DFT results

formula & theory & ε$_∞$ (r2SCAN) & measured \\
\hline
β-gallium(II) sulfide & DFT-r2SCAN & 5.97 & electronic permittivity 6.7 (hexagonal, in the basal plane) \\